Computed values

Q: What does r²SCAN give for a neutral N vacancy in W2N3 (space group Cm)?
A: The vacancy-induced change in total magnetic moment is 1.01 μ_B.